Calculated properties

crystal	case	method	remark	¹⁷O quadrupolar coupling constant C_Q [MHz]
amorphous InGaZnO4 of low density (4.75 g/cm³)	O atom (bonded to 1 In and 2 Ga; 3.53 Å from the defect) at an O vacancy holding one H (charge +1; as H on metal; the missing O was bonded to 1 In, 1 Ga and 1 Zn; nearest metals In at 2.0 Å, Zn at 2.0 Å, Ga at 3.4 Å, In at 3.6 Å and Zn at 4.1 Å)	HSE06 on r²SCAN geometries	such values missed their lab check; a learned potential made the glass	4.56